Calculated properties

crystal & space group & case & theory & remark & result \\
\hline
OH⁻ formation from MoO$_2$(OH)$_2$ by gas-phase DEA with loss of neutral MoO$_2$(OH) & - & - & ωB97M-V//ωB97X-D3(BJ) & not checked against measurements & thermochemical threshold energy at 0 K 2.82 eV \\
gas-phase reaction InMe2(SH) → InMe2 + SH & - & - & ωB97M(2)//PBE0-D3(BJ) & not checked against measurements & bond dissociation enthalpy at 298 K 337.1 kJ/mol \\
RP-type layered perovskite Sr$_2$SnO$_4$ & - & stress-free, space group P42/ncm, the ideal Ruddlesden-Popper cell's axes a ≤ b, single domain at 0 K and fixed strain & GGA-PBEsol & not checked against measurements & permittivity between fields of ±1 MV/cm (along b) 16.5; polarization induced by 1 MV/cm (along b) 1.37 μC/cm²; energy density stored at 1 MV/cm (along b) 0.68 J/cm³ \\
bare Mo(110) & - & reaction MoO2Cl2 → MoOCl2* + O* at a full inhibitor layer of CF3COOH (bound by CF3COOH → C2OF3* + O* + ½ H2; 3.9 per nm²), 1.54 nm² cell, gas at 10 Pa & transition-state theory on rev-vdW-DF2//r2SCAN+rVV10 & not checked against measurements; its electronic state is in doubt; with estimated vibrations & Arrhenius activation energy of the reaction from the adsorbed state (400 °C) 0.39 eV; log10 of the rate constant of the reaction from the adsorbed state in s⁻¹ (400 °C) 10.3; log10 of the reverse rate constant in s⁻¹ (400 °C) 12.3; log10 of the forward rate per site in s⁻¹, ignoring the reverse reaction (400 °C) 4.2 \\
dissociation of adsorbed WO$_2$Br into adsorbed WOBr and O on W(110) & - & - & RPBE//rev-vdW-DF2 & this method puts whole depositions too far uphill & reaction energy (each species adsorbed separately) -0.84 eV \\
thermally activated (plasma-free) ALD of CoSi on CoSi(100) exposing both Co and Si, half-cycles in the order CoCl$_2$, SiH$_3$CH$_3$ & - & doses: 10 Pa for 2 s then 100 Pa for 10 s, with 5 s purges & a mean-field microkinetic model on r2SCAN+rVV10//rev-vdW-DF2 (worse than guessing on published processes) & this model missed its lab check; growth from the precursor alone may be false; some by-products' volatility is assumed; saturation is unsure, as dense layers rebuild the surface; the slab's lower magnetic state isn't used; self-limited growth, off the film's composition, with solid C favoured; the amount may depend on the film's assumed reach & net Co growth per cycle (400 °C) 12 atoms/nm²; net Si growth per cycle (400 °C) 24 atoms/nm² \\
cubic Al$_2$Pt & Fm$\bar{3}$m, cubic & fluorite-type structure, in tension along [111], other stresses relaxed & r²SCAN & past the first instability in r2SCAN & transverse strain (perpendicular to the load and to [1-10], at 32.5% tensile strain) -8.8 %; transverse strain (perpendicular to the load and to [1-10], at 35% tensile strain) -9.0 %; transverse strain (perpendicular to the load and to [1-10], at 37.5% tensile strain) -9.1 % \\
amorphous Si3N4 with 4.3 NH2 and 4.3 NH per nm² & - & reaction N-H* + MoO2Cl2 → N-MoO2Cl* + HCl at a full inhibitor layer of benzenethiol (bound by PhSH + NH2* → C6H5S* + NH3; 3.4 per nm²), less one molecule per cell,, 1.16 nm² cell & ωB97M-V//r2SCAN+rVV10 & not checked against measurements; its edge-sharing tetrahedra may be unusually reactive; one patch of a glass that a learned potential made; the slab has a lower form & transition-state energy (relative to the separated reactants) 0.49 eV; activation barrier (from the adsorbed state) 1.49 eV \\
amorphous SiOCN network in which 11% of the atoms are hydrogen (simulation cell Si$_{40}$O$_{40}$N$_{18}$C$_{10}$H$_{14}$) & - & reaction Si-C + H2 → Si-H + H-C of one molecule with one Si-C bond, at one 1.98 Å bond picked for a low transition state, with the attacked Si bonded to 2 O, 1 N and 1 C, and the leaving C to 2 H and 2 Si at angles of 97°, 109° and 140° to the bond & rev-vdW-DF2 on r2SCAN+rVV10 geometries & the same calculation in r2SCAN+rVV10 missed its lab check on reaction energies; the glass is a bond-switching model & reaction energy (from the free gas and the empty glass, negative if favourable) -1.56 eV \\
a rearranged form of amorphous Al2O3 with OH, after adsorbing 1.8 HCl per nm² & - & 1.11 nm² cell & r2SCAN+rVV10 & a rebuilt layer, which a real surface needn't reach; from a provisional projection; one patch of a glass that a learned potential made & mean H-O ICOHP (added H bonded to 1 O) -9.41 eV; mean H-O bond order ICOBI (added H bonded to 1 O) 0.77 \\
one hydrogen atom introduced into the amorphous Ti$_{35}$Si$_{22}$N$_{43}$ structure & - & in one cell, at the highest saddle of the easiest endless path, with nearby atoms Si 1.89, Ti 2.20, Ti 2.37, Ti 2.49, Ti 2.78 Å away, without zero-point energy & RPBE on rescaled r2SCAN geometries & not checked against measurements; for H in metallic glasses such barriers are mostly above the measured ones; a learned potential made the glass & activation energy of permeation (per atom, from H2 gas) 1.04 eV; activation energy of diffusion 1.09 eV \\
cerium-doped ZrO$_2$ in the polar Pca2_1 phase, Ce on 6.25% of cation sites & - & stress-free, one quasi-random Zr30Ce2O64 cell, uniform polarization reversal with oxygen crossing the cation planes, through Pbcm & r2SCAN+rVV10 & not checked against measurements & switching barrier 129.2 meV per formula unit; energy of the reversed state relative to the start, with the dopants left in place -0.1 meV per formula unit; spontaneous polarization (half the charge switched along c) 68.2 μC/cm² \\
rutile TiO$_2$ supercell (8 formula units) with 1 Zn and 2 Ta substituting for Ti atoms & - & lowest arrangement found, stress-free, space group Immm, the ideal rutile cell's axes a ≤ b, single domain at 0 K and fixed strain & LDA & the same calculation in r2SCAN+rVV10 missed its lab check; functionals disagree on whether it's polar; undoped rutile TiO2 comes out much too soft & lowest principal static permittivity 122; middle principal static permittivity 137; highest principal static permittivity 560 \\
gaseous InH(OMe)⁺ & - & cation of: hydrido(methoxo)indium & ωB97M-V//ωB97X-D3(BJ) & - & ground-state spin multiplicity 1 \\
α-cristobalite SiO2(101) with 4.9 single silanols per nm² & - & N atom (in a molecule with no bond to the surface; bonded to H and 2 C; donating an H bond to O) of intact adsorbed imidazole, coverage 0.61 per nm² & r2SCAN+rVV10 & - & bond length N-H 1.02 Å; shortest bond length N-C 1.35 Å; longest bond length N-C 1.37 Å; hydrogen-bond length from H to its acceptor (donated to O) 1.95 Å; height above the adsorbate-free surface's top heavy atom 1.5 Å \\
the gas-phase dissociative electron attachment e⁻ + Ge(O)Me → GeO⁻ + CH3 & - & - & B2GP-PLYP-D3(BJ)//ωB97X-D3(BJ) & not checked against measurements & thermochemical threshold energy at 0 K 0.23 eV \\
the gas-phase dissociative electron attachment e⁻ + Ru(OMe)2 → Ru(OMe) + OCH3⁻ & - & - & ωB97M-V//ωB97X-D3(BJ) & not checked against measurements & thermochemical threshold energy at 0 K 1.84 eV \\
monoclinic ordered In$_{0.125}$Al$_{0.875}$N & Cm, monoclinic & La-for-In substitution, an ordered alloy, with the pure elements as reservoirs & r2SCAN with HSE06 band edges & not checked against measurements & formation energy with Fermi level in mid gap 0.01 eV; most stable charge with Fermi level in mid gap 0.00 e \\
reaction Si$_3$H$_8$* + Cl* → SiH$_3$SiH$_2$SiH$_2$* + HCl* on Si-terminated CoSi$_2$(111) & - & - & harmonic transition-state theory on r2SCAN+rVV10//rev-vdW-DF2 & the same calculation in rev-vdW-DF2 missed its lab check on barriers; a pose with a barely broken bond is lower; a lower path, on which other bonds change too, may exist; DFT didn't follow the whole path & log10 of the backward rate constant in s⁻¹ (300 °C, per site at unit coverages) 5.5 \\
amorphous phase of In-Ga-Zn-O with 3:1:2 cation stoichiometry & - & Zn atom (bonded to 4 O; 3.99 Å from the defect) at interstitial H (charge +1; as a hydroxyl; nearest metals In at 2.6 Å, In at 2.7 Å, In at 2.8 Å, Ga at 2.8 Å and In at 2.9 Å) & LAK on r2SCAN geometries & such values missed their lab check; a learned potential made the glass & quadrupole coupling C_Q of ⁶⁷Zn 18.0 MHz \\
electron-impact cracking of SiHFBr$_2$ gas to SiHFBr⁺ + Br + 2e⁻ & - & - & ωB97M-V//ωB97X-D3(BJ) & not checked against measurements & thermochemical threshold energy at 0 K 11.86 eV \\
AlN & - & O–Li defect pair (O$_{N}$–Li$_{Al}$), in its lowest form at each charge & HSE06 & the spin is unsure; not checked against measurements & transition level above the valence band top at a hydrostatic volume change of -1.5% (+1/0) 0.519 eV; transition level above the valence band top at a hydrostatic volume change of +1.5% (+1/0) 0.559 eV; transition level above the valence band top at -2% biaxial strain in the (001) plane (+1/0) 0.742 eV; transition level above the valence band top at +2% biaxial strain in the (001) plane (+1/0) 0.363 eV; transition level above the valence band top at -1% strain under uniaxial stress along [100] in the most favourable orientation (+1/0) 0.602 eV; transition level above the valence band top at +1% strain under uniaxial stress along [100] in the most favourable orientation (+1/0) 0.515 eV \\
threefold-coordinated Si atom with one dangling bond and three Si neighbours, near the interface between SiO$_2$ and Si(001) & - & 0.7 Å into the Si from interface 2, total charge 0, reaction: Si• + H2 → Si-H + H & r2SCAN+rVV10 & one path at one site in one model; the released atom ends up bonded, not free; an end point may not be fully relaxed; the same calculation in HSE06 missed its lab check & energy of the initial state relative to the neutral dangling bond alone and H2 in the gas -0.10 eV; energy of the final state relative to the neutral dangling bond alone and H2 in the gas 0.01 eV; reaction energy from separated reactants to separated products 1.22 eV \\
clean Si(001)-2×1, with one Ga atom in the nearest like top site that isn't bonded to the site & - & reaction GeH4(g) → GeH3* + H* (dissociative adsorption) at the two atoms of one dimer (bare Si and bare Si), 2.36 nm² cell & r2SCAN+rVV10 & - & zero-point correction to the activation barrier (from the adsorbed state) 0.00 eV; zero-point correction to the transition-state energy (relative to the separated reactants) 0.00 eV; zero-point correction to the adsorption energy before reaction 0.01 eV; zero-point correction to the reaction energy (from the separated reactants to the product) 0.05 eV \\
tetragonal In & I4/mmm, tetragonal & - & r2SCAN with spin–orbit coupling + Boltzmann transport & - & electron mean free path at 295 K, as ρλ over the phonon-limited resistivity (along a) 7.46 nm; electron mean free path at 295 K, as ρλ over the phonon-limited resistivity (along c) 6.48 nm; current-weighted electron mean free path at 295 K (along a) 7.57 nm; current-weighted electron mean free path at 295 K (along c) 7.18 nm \\
L12 Al3Sc(111) / 7 atomic planes of Ti-terminated rock-salt TiN(111) / L12 Al3Sc(111) junction & - & listed from the bottom up, matched at 1:4:1 surface cells, strained by up to 2.3%, close-packed rows parallel, the two leads aligned & PBEsol + Landauer transport & the same calculation in r2SCAN missed its lab check on sharp joins of pure metals; an idealized interface & specific resistance 11.3 fΩ m²; mean electron reflection probability 86.0 %; Landauer conductance per area 0.07611 ×10¹⁵ S/m² \\
Si(110) with adsorbed H covering the rest of the surface & - & band of the antisymmetric Si-H stretch of SiH3 bonded to Ge (one mode per cell) at the reacting site after the step SiH4(g) → SiH3* + H* (at two bonded surface atoms (bare Ge and bare Ge)), 1.3 nm² cell & GGA-PBEsol & the product may have lower forms & mean length of the stretching bonds 1.497 Å \\
polar orthorhombic (Pca21) ZrO2 with Al on 12.5% of the cation sites and compensating vacancies on 3.12% of the O sites, with the dopants filling adjacent cation planes in turn, normal to the polar phase's a axis & - & stress-free, Zr28Al4O62 cell, single domain, axis 1 the long one and 3 along the polarization as counted from fluorite & GGA-PBEsol & not checked against measurements; the polar phase is strongly distorted & elastic constant C44 62 GPa; elastic constant C55 42 GPa; elastic constant C66 78 GPa \\
an isolated pair of neutral Cl and Au atoms & - & lowest electronic state found, spin-unrestricted & scalar-relativistic Hartree-Fock & unlike r2SCAN's & net number of unpaired spins (0.7 Å apart) 2 \\
D022 Al$_3$Ti & - & (110) top surface, current in that plane and perpendicular to [1-11], single crystal with fully diffuse surfaces, D022 structure & r2SCAN + a Boltzmann size-effect model & not checked against measurements; its bulk resistivity comes from a calculation that missed its lab check & square-wire resistivity at 295 K (5 nm wide) 32.9 μΩ cm; square-wire resistivity at 295 K (10 nm wide) 21.3 μΩ cm; square-wire resistivity at 295 K (20 nm wide) 15.2 μΩ cm \\
Th at the Ir(111)‖3C-SiC(111) coincidence interface, SiC being Si-terminated & - & one solute atom per 0.77 nm², matched at 4:3 surface cells, rotated by 30°, SiC strained by 1.9% and 1.9% & GGA-PBEsol & the same calculation in r2SCAN missed its lab check; an idealized interface, with no sites tried inside the SiC; the conductor would break within itself first; includes a transfer of charge that parted faces wouldn't have & Rice-Wang change in the work of separation per solute atom (negative if embrittling) (solute on the SiC fracture surface) 0.16 eV \\
AlH$_2$(PH$_3$) + H⁺ + 2e⁻ channel in the electron ionization of gas-phase AlH$_3$(PH$_3$) & - & - & r2SCAN-D4//ωB97X-D3(BJ) & not checked against measurements & thermochemical threshold energy at 0 K 16.97 eV \\